Q: What does DFT (LDA) give for Hf3ZrC2S2 [P3m1]?
A: The mean density of states in a window of roughly ±0.2 eV centred on EF is 0.195 states/eV per atom.

Task: estimate the Stillinger-Weber (force field) result for CdZn2Se2Te [Cmc21].
Answer: mean atomic volume 26 Å³ per atom

Q: What does DFT-PBEsol give for TiNbCu4Al2 [Pmm2, #25]?
A: The bulk resistivity at room temperature is 43 μΩ-cm.

Q: What does MACE-MPA-0 (machine-learned potential) give for LuAlTa2O8 [Imm2]?
A: The enthalpy of formation is -3.2 eV per atom.

Q: What does DFT-r2SCAN give for YCrF6 [Fm-3m] (on the lattice of YTiF6)?
A: The nearest-neighbor distance averaged over all atoms is 1.966 Å and the average distance from the Cr site to its 6 nearest neighbors is 1.932 Å.

Q: What does DFT-PBEsol give for ordered CsMgP0.5As0.5 [P4mm, #99]?
A: The bulk modulus B is 22 GPa.

Q: What does DFT-HSE06 give for Sc3GeTe2 [P-3m1]?
A: The mean density of states in a window of roughly ±0.2 eV centred on EF is 0.344 states/eV per atom.

Q: What does PET-MAD-S 1.6+D3(BJ) (machine-learned potential) give for ZnAl2Se4 [I-42m, #121] (+1% biaxial strain in the (110) plane) (remark: without LO-TO splitting)?
A: The ω_max(Γ) is 413 cm^-1.

Q: What does rMS-RPBEl give for half-Heusler MnCoTe (-1.5% uniaxial strain along [111])?
A: The total magnetic moment per atom is 1.3 μB per atom.

Task: estimate the PET-OMat-S (machine-learned potential) result for MgTaF6 [Fm-3m, #225].
Answer: minimum optical phonon frequency ω_min at the Γ point (imaginary modes negative) -30.96 cm^-1

Q: What does DFT (LDA) give for Pt3AuAl8 [Pm-3m, #221]?
A: The mean atomic volume is 17 Å³ per atom.

Task: estimate the DFT-PBEsol result for CsYSe2 [P-3m1, #164].
Answer: mh* (harmonic average over directions) 0.424 mₑ, G_VRH 20.92 GPa, Young's modulus (Voigt–Reuss–Hill average) 52.96 GPa, c11 65.36 GPa and c12 23.13 GPa

Q: What does DFT-HSE06 give for TaFeRh2 [P4/mmm, #123] (on the lattice of TaRuRh2)?
A: The mean density of states in a window of roughly ±0.2 eV centred on EF is 0.256 states/eV per atom, the spin polarization near EF is -56.46 % and the largest on-site spin moment is 3.159 μ_B.

Task: estimate the HSE12s result for EuMn2P2 [P-3m1, #164].
Answer: largest on-site spin moment 7.050 μ_B

Q: What does MACE-MPA-0 (machine-learned potential) give for Nb4Cu3 [P6/mmm, #191]?
A: The minimum optical phonon frequency ω_min at the Γ point (imaginary modes negative) is 85.80 cm^-1.

Q: What does r2SCAN+D4 give for AgInSe2 [R-3m, #166] (+0.75% biaxial strain in the (11-20) plane)?
A: The mean density of states in a window of roughly ±0.2 eV centred on EF is 0.218 states/eV per atom, the average band velocity magnitude at EF is 3.480 10⁵ m/s, the strain energy per atom is 0.857 meV per atom and the ⟨σ∥⟩ (tension positive) is 0.816 GPa.

Task: estimate the N12 result for ordered Cs0.25Rb0.75CN [Fmm2, #42] (remark: doubtful: the result may have an error that comes from the set-up or the analysis).
Answer: highest zone-center phonon frequency of the computed cell 2190 cm^-1

Task: estimate the SCAN+rVV10 result for CsTe [Pbam, #55].
Answer: enthalpy of formation -1.1 eV per atom

Task: estimate the DFT-r2SCAN result for Pd5Sn [C2/m].
Answer: density 11.55 g/cm3, nearest-neighbor distance averaged over all atoms 2.787 Å, unit-cell parameter a 4.849 Å, b-axis lattice constant 8.474 Å, unit cell dimension c 4.807 Å and conventional unit cell angle β 108.6 °

Task: estimate the DFT-PBEsol result for NaAsCO [R-3, #148].
Answer: electron band mass 0.57 mₑ

Q: What does DFT-PBEsol give for ordered CsSnBr1.5ClI0.5 [Amm2, #38]?
A: The mh* (harmonic average over directions) is 0.065 mₑ and the highest zone-center phonon frequency of the computed cell is 145.1 cm^-1.

Task: estimate the rVV10 result for ordered GaTeBr0.5I0.5 [Cm, #8] (remark: without LO-TO splitting).
Answer: ω_max(Γ) 255 cm^-1

Task: estimate the DFT-PBEsol result for TiAg [Pmma, #51] (-2.4% biaxial strain in the (010) plane).
Answer: mean density of states in a window of roughly ±0.2 eV centred on EF 0.995 states/eV per atom, average band velocity magnitude at EF 2.862 10⁵ m/s, spin polarization near EF 9.63 %, largest on-site spin moment 0.808 μ_B and ⟨σ∥⟩ (tension positive) -1.814 GPa

Task: estimate the DFT-HSE06 result for Pt3Rh [P-6m2].
Answer: mean density of states in a window of roughly ±0.2 eV centred on EF 1.385 states/eV per atom and average band velocity magnitude at EF 3.732 10⁵ m/s